Crystal & Case & Theory & Remark & Summed Bader charge of the atoms from the gas phase at the TS [e] & Q_Bader (gas-derived atoms, adsorbed products) [e] \\
\hline
clean AlN(11-20) & reaction B(C2H5)3(g) → B(C2H5)2* + C2H5* (dissociative adsorption; B(C2H5)2 goes to the N atom and C2H5 to the Al atom) at two bonded surface atoms (bare Al and bare N), 1.07 nm² cell & r²SCAN+rVV10 & charges from the smooth valence density & -0.09 & -0.10 \\
clean GaN(11-20) surface & reaction AsH3(g) → AsH2* + H* (dissociative adsorption; AsH2 goes to the Ga atom and H to the N atom) at two bonded surface atoms (bare Ga and bare N), slab area 1.14 nm² per cell & r²SCAN+rVV10 & charges from the smooth valence density & -0.03 & 0.17 \\